First-principles data

* cubic AsGa, titanium interstitial defect, charge +1, spin 3/2, about Td symmetry, nucleus: As with 4 Ga at 2.39 to 2.46 Å, 5.02 Å from the atom with the most spin, mean of 4 alike: PBEsol on HSE06 geometries (remark: the isotropic part lacks core polarization; in a test radical the isotropic part was over 25% off the all-electron value) isotropic ⁷⁵As hyperfine coupling a 12.0 MHz, axial ⁷⁵As hyperfine coupling b (A∥ = a + 2b) -0.45 MHz